At the r2SCAN+rVV10 level, a free-standing (101) film of 12 cation layers cut from polar orthorhombic (Pca21) Hf0.5Zr0.5O2 (polar axis c, Hf and Zr in alternate planes, 1×2 cell, with 1 × (O²⁻ added on the positive face and O²⁻ taken off on the negative face) per 74 Å² cell) (remark: not checked against measurements; the k-mesh can miss a band edge) shows a bulk-referenced electron affinity (positive polarization face) of 2.41 eV.
At the one-shot HSE06 on r2SCAN+rVV10 orbitals and geometries level, a freestanding anatase-phase (I41/amd) TiO2 nanosheet with (101) faces and 6 cation layers (2×1 in-plane supercell, bare slab, 2 In replacing Ti plus 1 O vacancy in a 39 Å² cell, dopants in the topmost cation layer) (remark: not checked against measurements; one-shot gaps come out too wide in this compound; the k-mesh can miss a band edge) shows an electron affinity of the surface near the dopants of 3.64 eV, an electron affinity of the far surface of 4.24 eV and a computed electronic band gap (counting any surface states) of 4.15 eV.
According to HSE06 on r2SCAN+rVV10 geometries, a T-phase (P42/nmc) HfO2 (112) film with 7 layers of metal ions and vacuum on both sides (pristine surface, indexed using lattice parameters 3.6, 3.6 and 5.2 Å) (remark: not checked against measurements; the k-mesh can miss a band edge) has an Eea relative to the bulk conduction-band edge (mean of both sides) of 1.67 eV.
At the one-shot HSE06 on r2SCAN+rVV10 orbitals and geometries level, a free-standing (111) film of 5 cation layers cut from cubic (fluorite, Fm-3m) CeO2 (with 3 × (O replaced by 2 F) on each face per 51 Å² cell) (remark: not checked against measurements; one-shot gaps come out too wide in this compound; the k-mesh can miss a band edge) shows an Eea relative to the bulk conduction-band edge (mean of both sides) of 3.80 eV.